Compound  Symmetry  System  Method  Mean atomic volume [A^3/atom]
ordered In0.875Ga0.125  Cmmm, no. 65  +1.5% [100] uniaxial strain  PET-OMat-S (machine-learned potential)  26.3